Computed values

We ran DFT (PBEsol) on TiNbV3Mo (R3m) and found that its calculated density is 7.18 g/cm³, its energy relative to competing phases is 27 meV atom⁻¹ and its DOS at EF is 1.37 per eV per atom.

We ran r2SCAN+rVV10 on GeKSb (Pnma, #62) and found that its calculated density is 3.68 g/cm³, its energy relative to competing phases is 110 meV atom⁻¹ and its cohesive energy is 2.86 eV per atom.

When Hf₂Os₂PdPtSb₄Zr₂ (C2, #5) is calculated with DFT (r2SCAN), the compression modulus is 152 GPa.

We ran r2SCAN+rVV10 on CaPb4Te5 (C2/m) and found that its magnetization M is 0.00 μB per atom.